## cubic In2O3, complex of Ga at the In position and Zn at the In position, charge 0, spin 1/2, on the In site with 6 O at a mean 2.18 Å and the In site with 6 O at a mean 2.19 Å, about C1 symmetry, nucleus: In with 6 O at 2.13 to 2.21 Å, 2.21 Å from the atom with the most spin
DD-PBE0 on HSE06 geometries results
remark: a lower, rearranged state exists; the isotropic part lacks core polarization
¹¹⁵In isotropic hyperfine constant: -103 MHz
axial hyperfine parameter b for indium-115 (with A∥ = a + 2b): -2.89 MHz

## zinc-blende InP (#216), complex of O at the P position and Si at the In position, charge +1, spin 1/2, about Cs symmetry, nucleus: In with 4 P at 2.55 to 2.57 Å, 4.16 Å from the atom with the most spin, mean of 2 alike
PBEsol on HSE06 geometries results
remark: this charge is never the stable one; the isotropic part lacks core polarization
¹¹⁵In isotropic hyperfine constant: 93.3 MHz
axial hyperfine parameter b for indium-115 (with A∥ = a + 2b): 5.09 MHz